Calculated properties

| compound | theory | remark | result |
|---|---|---|---|
| glassy Ge–As–Se (14 at.% Ge, 8 at.% As and 78 at.% Se) | r²SCAN+rVV10 | a learned potential made the glass | harmonic lattice specific heat CV at 500 K 0.314 J g⁻¹ K⁻¹; harmonic lattice specific heat CV at 600 K 0.316 J g⁻¹ K⁻¹ |
| amorphous P15Si5Te50S30 | r²SCAN+rVV10 | a learned potential made the glass; the alloy has partly unmixed | harmonic lattice specific heat CV at 100 K 0.204 J g⁻¹ K⁻¹; harmonic lattice specific heat CV at 150 K 0.241 J g⁻¹ K⁻¹; harmonic lattice specific heat CV at 200 K 0.263 J g⁻¹ K⁻¹; harmonic lattice specific heat CV at 250 K 0.277 J g⁻¹ K⁻¹; harmonic lattice specific heat CV at room temperature 0.286 J g⁻¹ K⁻¹; harmonic lattice specific heat CV at 400 K 0.297 J g⁻¹ K⁻¹ |
| amorphous Fe68B23Cr9 | r2SCAN | a learned potential made the glass | harmonic lattice specific heat CV at 500 K 0.516 J g⁻¹ K⁻¹; harmonic lattice specific heat CV at 600 K 0.526 J g⁻¹ K⁻¹ |
| amorphous Sn80Hf20 oxide | r²SCAN+rVV10 | a learned potential made the glass | harmonic lattice specific heat CV at 500 K 0.409 J g⁻¹ K⁻¹; harmonic lattice specific heat CV at 600 K 0.423 J g⁻¹ K⁻¹ |
| glassy Zn0.73Al0.27Ox | r²SCAN+rVV10 | a learned potential made the glass | harmonic lattice specific heat CV at 100 K 0.245 J g⁻¹ K⁻¹; harmonic lattice specific heat CV at 150 K 0.353 J g⁻¹ K⁻¹; harmonic lattice specific heat CV at 200 K 0.437 J g⁻¹ K⁻¹; harmonic lattice specific heat CV at 250 K 0.501 J g⁻¹ K⁻¹; harmonic lattice specific heat CV at room temperature 0.549 J g⁻¹ K⁻¹; harmonic lattice specific heat CV at 400 K 0.611 J g⁻¹ K⁻¹ |
| amorphous Ge13Se56S31 | r²SCAN+rVV10 | a learned potential made the glass | harmonic lattice specific heat CV at 500 K 0.380 J g⁻¹ K⁻¹; harmonic lattice specific heat CV at 600 K 0.384 J g⁻¹ K⁻¹ |
| a-Si0.143C0.857:H (37 at.% H, ρ = 2.378 g/cm³) | r²SCAN+rVV10 | a learned potential made the glass; the glass is under strong stress | harmonic lattice specific heat CV at 500 K 1.42 J g⁻¹ K⁻¹; harmonic lattice specific heat CV at 600 K 1.62 J g⁻¹ K⁻¹ |
| glassy bismuth-oxygen (40 at.% Bi and 60 at.% O) | r²SCAN+rVV10 | a learned potential made the glass | harmonic lattice specific heat CV at 100 K 0.128 J g⁻¹ K⁻¹; harmonic lattice specific heat CV at 150 K 0.167 J g⁻¹ K⁻¹; harmonic lattice specific heat CV at 200 K 0.195 J g⁻¹ K⁻¹; harmonic lattice specific heat CV at 250 K 0.214 J g⁻¹ K⁻¹; harmonic lattice specific heat CV at room temperature 0.227 J g⁻¹ K⁻¹; harmonic lattice specific heat CV at 400 K 0.242 J g⁻¹ K⁻¹ |
| amorphous Si19Te81 | r²SCAN+rVV10 | a learned potential made the glass | harmonic lattice specific heat CV at 500 K 0.225 J g⁻¹ K⁻¹; harmonic lattice specific heat CV at 600 K 0.226 J g⁻¹ K⁻¹ |
| glassy SiMgOx (Si:Mg = 82:18) | r²SCAN+rVV10 | a learned potential made the glass | harmonic lattice specific heat CV at 100 K 0.268 J g⁻¹ K⁻¹; harmonic lattice specific heat CV at 150 K 0.426 J g⁻¹ K⁻¹; harmonic lattice specific heat CV at 200 K 0.558 J g⁻¹ K⁻¹; harmonic lattice specific heat CV at 250 K 0.667 J g⁻¹ K⁻¹; harmonic lattice specific heat CV at room temperature 0.757 J g⁻¹ K⁻¹; harmonic lattice specific heat CV at 400 K 0.894 J g⁻¹ K⁻¹ |
| amorphous Zr55Ti25Hf20 oxide | r²SCAN+rVV10 | a learned potential made the glass | harmonic lattice specific heat CV at 100 K 0.164 J g⁻¹ K⁻¹; harmonic lattice specific heat CV at 150 K 0.260 J g⁻¹ K⁻¹; harmonic lattice specific heat CV at 200 K 0.335 J g⁻¹ K⁻¹; harmonic lattice specific heat CV at 250 K 0.391 J g⁻¹ K⁻¹; harmonic lattice specific heat CV at room temperature 0.432 J g⁻¹ K⁻¹; harmonic lattice specific heat CV at 400 K 0.484 J g⁻¹ K⁻¹ |
| glassy zinc tin oxide (Zn0.7Sn0.3O1.3) | r²SCAN+rVV10 | a learned potential made the glass | harmonic lattice specific heat CV at 500 K 0.510 J g⁻¹ K⁻¹; harmonic lattice specific heat CV at 600 K 0.525 J g⁻¹ K⁻¹ |
| amorphous Co73B22Zr5 | r2SCAN | a learned potential made the glass | harmonic lattice specific heat CV at 100 K 0.218 J g⁻¹ K⁻¹; harmonic lattice specific heat CV at 150 K 0.310 J g⁻¹ K⁻¹; harmonic lattice specific heat CV at 200 K 0.367 J g⁻¹ K⁻¹; harmonic lattice specific heat CV at 250 K 0.403 J g⁻¹ K⁻¹; harmonic lattice specific heat CV at room temperature 0.426 J g⁻¹ K⁻¹; harmonic lattice specific heat CV at 400 K 0.454 J g⁻¹ K⁻¹ |
| glassy Ge–Te–Se–S (33 at.% Ge, 29 at.% Te, 7 at.% Se and 31 at.% S) | r²SCAN+rVV10 | a learned potential made the glass | harmonic lattice specific heat CV at 100 K 0.209 J g⁻¹ K⁻¹; harmonic lattice specific heat CV at 150 K 0.254 J g⁻¹ K⁻¹; harmonic lattice specific heat CV at 200 K 0.279 J g⁻¹ K⁻¹; harmonic lattice specific heat CV at 250 K 0.294 J g⁻¹ K⁻¹; harmonic lattice specific heat CV at room temperature 0.303 J g⁻¹ K⁻¹; harmonic lattice specific heat CV at 400 K 0.312 J g⁻¹ K⁻¹ |
| glassy Nb0.39La0.37Ti0.24Ox | r²SCAN+rVV10 | a learned potential made the glass | harmonic lattice specific heat CV at 500 K 0.511 J g⁻¹ K⁻¹; harmonic lattice specific heat CV at 600 K 0.528 J g⁻¹ K⁻¹ |
| glassy Si0.58B0.32Al0.1Ox | r²SCAN+rVV10 | a learned potential made the glass | harmonic lattice specific heat CV at 100 K 0.288 J g⁻¹ K⁻¹; harmonic lattice specific heat CV at 150 K 0.440 J g⁻¹ K⁻¹; harmonic lattice specific heat CV at 200 K 0.571 J g⁻¹ K⁻¹; harmonic lattice specific heat CV at 250 K 0.683 J g⁻¹ K⁻¹; harmonic lattice specific heat CV at room temperature 0.779 J g⁻¹ K⁻¹; harmonic lattice specific heat CV at 400 K 0.930 J g⁻¹ K⁻¹ |